| compound | symmetry | theory | maximum atomic magnetic moment μ_max [Bohr magnetons] | saturation magnetic polarisation Js [T] | energy of the lowest non-ferromagnetic order relative to the ferromagnetic state [meV per magnetic atom] | experiment |
|---|---|---|---|---|---|---|
| RuMnBiO6 | P4_2nm | DFT (r2SCAN) | 2.59 | 0.00 | -20.6 | - |
| tephroite (manganese orthosilicate) | - | DFT (r2SCAN) | 4.21 | 0.00 | -38 | ordered moment = 4.33 μB (tephroite, single crystal, for Mn, 20 K, M2 site, antiferromagnetic component, in applied magnetic field, polarized neutron diffraction) |
| MnSeO4 | I-4 | r2SCAN+U | 4.10 | 0.00 | -2.6 | MnSeO4 (CuSO4 type, Pnma): ordered moment = 5 μB (for Mn, neutron diffraction) |
| Cr3F7 | P-1 | r2SCAN+U | 2.95 | 0.00 | -33 | - |